| formula | space group | system | theory | remark | highest phonon wavenumber at q = 0 (without LO–TO splitting) [cm-1] |
|---|---|---|---|---|---|
| AlCuRu | P4/nmm, no. 129 | on the lattice of FeCuAl | SevenNet-0 (machine-learned potential) | without LO-TO splitting | 405 |